DFT results

At the PET-MAD-S 1.6 (machine-learned potential) level, B3NP2 in P3m1 shows a lowest optical phonon at the zone centre (negative if imaginary) of 211.1 cm⁻¹. At the GGA-PBE level, TiMoRe2 in Fm-3m (on the lattice of TiMoMn2) shows a lowest optical phonon at the zone centre (negative if imaginary) of 220.3 cm⁻¹. According to GGA-PBE, hexagonal CdSe has a lowest optical phonon at the zone centre (negative if imaginary) of 35.48 cm⁻¹. According to GGA-PBE, GaBNP in P3m1 (at 10 GPa) has a lowest optical phonon at the zone centre (negative if imaginary) of 154.0 cm⁻¹. At the r²SCAN level, osbornite (TiN) (-4.5% biaxial strain in the (001) plane) shows a lowest optical phonon at the zone centre (negative if imaginary) of 444.2 cm⁻¹. According to PET-OMat-S (machine-learned potential), body-centered tetragonal ZnO (-0.75% uniaxial strain along [100]) has a lowest optical phonon at the zone centre (negative if imaginary) of 53.40 cm⁻¹. According to GGA-PBE, GaZn in P4/mmm has a lowest optical phonon at the zone centre (negative if imaginary) of 73.42 cm⁻¹. At the GGA-PBEsol level, PbZrO3 in Pm-3m (at 5 GPa) shows a lowest optical phonon at the zone centre (negative if imaginary) of -141.2 cm⁻¹. According to GFN1-xTB (tight binding), ordered Si0.5Ge0.5 in P3m1 (+2.4% uniaxial strain along [11-20]) has a lowest optical phonon at the zone centre (negative if imaginary) of 47.79 cm⁻¹. At the MACE-MPA-0 (machine-learned potential) level, LiAgCSe3 in Cc shows a lowest optical phonon at the zone centre (negative if imaginary) of 26.51 cm⁻¹. At the vdW-DF-cx level, MgPbO2 in P4mm (remark: doubtful: it relaxed to a cell whose proportions differ from the given one's by over 8%) shows a lowest optical phonon at the zone centre (negative if imaginary) of 184.4 cm⁻¹. At the GFN1-xTB (tight binding) level, ordered In0.5Ga0.5N in P-4m2 (-2% biaxial strain in the (001) plane) shows a lowest optical phonon at the zone centre (negative if imaginary) of 102.3 cm⁻¹. At the PET-MAD-S 1.6 (machine-learned potential) level, TaMo2N3 in P6_3/mmc shows a lowest optical phonon at the zone centre (negative if imaginary) of 71.96 cm⁻¹. At the DFT-LDA level, cubic perovskite BaZrO3 (+0.8% uniaxial strain along [111]) shows a lowest optical phonon at the zone centre (negative if imaginary) of 97.65 cm⁻¹ and a mean electronic relative permittivity of 4.928. In the lab, unstrained BaZrO3 (Pm-3m) shows an electronic permittivity of 4. At the PBE+D4 level, ordered Cd0.5Zn0.5O in P3m1 shows a lowest optical phonon at the zone centre (negative if imaginary) of 62.82 cm⁻¹. According to GGA-PBE, ordered Hf0.5Zr0.5O2 in I-4m2 has a lowest optical phonon at the zone centre (negative if imaginary) of 126.9 cm⁻¹ and a mean electronic relative permittivity of 4.258. According to SevenNet-l3i5 (machine-learned potential), cubic perovskite YAlO3 in Pm-3m has a lowest optical phonon at the zone centre (negative if imaginary) of -87.79 cm⁻¹. At the SevenNet-l3i5 (machine-learned potential) level, Ag6CS in P-6m2 shows a lowest optical phonon at the zone centre (negative if imaginary) of -136.2 cm⁻¹. According to MACE-MPA-0 (machine-learned potential), ordered Cd0.5Mg0.5Se in P3m1 has a lowest optical phonon at the zone centre (negative if imaginary) of 46.82 cm⁻¹. At the GGA-PBEsol level, rocksalt ZrN (-1% biaxial strain in the (001) plane) shows a lowest optical phonon at the zone centre (negative if imaginary) of 489.8 cm⁻¹. According to GGA-PBEsol, Cu6TaNbTe8 in P-42m has a lowest optical phonon at the zone centre (negative if imaginary) of 37.37 cm⁻¹. According to rigid-ion Morse (force field), CuFeZr2O6 in R3 has a lowest optical phonon at the zone centre (negative if imaginary) of 78.61 cm⁻¹. According to DFT-LDA, Ga3P2As in P3m1 has a lowest optical phonon at the zone centre (negative if imaginary) of 60.35 cm⁻¹. According to PET-OMat-S+D3(BJ) (machine-learned potential), Zr3Ge3N8 in R3 has a lowest optical phonon at the zone centre (negative if imaginary) of 75.18 cm⁻¹.